First-principles data

| Formula | Space group | Case | Method | Remark | Result |
|---|---|---|---|---|---|
| Mo4RuCo | R-3m | - | GGA-PBEsol | - | N(E) within ~0.2 eV of EF 1.398 states/eV per atom |
| AuGa₂ | Fm-3m | - | GGA-PBE | - | N(E) within ~0.2 eV of EF 0.326 states/eV per atom; average vF 11.27 10⁵ m/s; shear modulus (VRH average) 16.16 GPa; isotropic Young's modulus in the Voigt–Reuss–Hill (VRH) scheme 44.99 GPa; elastic stiffness constant C11 83.35 GPa; elastic stiffness constant C12 62.61 GPa |
| RuIrNiCu | Pmm2 | -1.5% uniaxial strain along [100] | LDA (VWN) | - | N(E) within ~0.2 eV of EF 0.992 states/eV per atom; average vF 3.051 10⁵ m/s |
| Zr₂VWMn₄ | R-3m | - | revPBE | - | N(E) within ~0.2 eV of EF 0.625 states/eV per atom |
| A15 V3Si | Pm-3n | -0.5% biaxial strain in the (111) plane | LDA | - | N(E) within ~0.2 eV of EF 1.543 states/eV per atom |
| Pt₂GeSi | Pmn2₁ | under biaxial strain of +0.75% in the (010) plane | AM05 | doubtful: the k-mesh, or the interpolation on it, may be too coarse | N(E) within ~0.2 eV of EF 0.250 states/eV per atom |
| CdCu | P4mm | - | vdW-DF2 | - | N(E) within ~0.2 eV of EF 0.291 states/eV per atom |
| CoAgCu₃ | I4mm | - | GGA-PBEsol | - | N(E) within ~0.2 eV of EF 0.679 states/eV per atom; spin polarisation in the vicinity of the Fermi level -59.78 %; maximum spin magnetic moment on a single atom 1.571 Bohr magnetons |
| PdIrGe | P6₃/mmc | under 8 GPa | GGA-PBEsol | - | N(E) within ~0.2 eV of EF 0.508 states/eV per atom |
| MgIn₃ | Cmmm | - | GGA-PBEsol | doubtful: the k-mesh, or the interpolation on it, may be too coarse | N(E) within ~0.2 eV of EF 0.410 states/eV per atom; average vF 10.03 10⁵ m/s |
| TiCrC2 | R-3m | +1.5% biaxial strain in the (11-20) plane, other dimensions held | GGA-PBEsol | - | N(E) within ~0.2 eV of EF 0.492 states/eV per atom; average vF 2.788 10⁵ m/s; mean in-plane stress (negative in compression) 10.49 GPa |
| TaNbCo6 | P4/mmm | -1.2% biaxial strain in the (100) plane | LDA | - | N(E) within ~0.2 eV of EF 0.979 states/eV per atom; energy relative to the unstrained structure 4.294 meV per atom; mean in-plane stress (negative in compression) -5.832 GPa |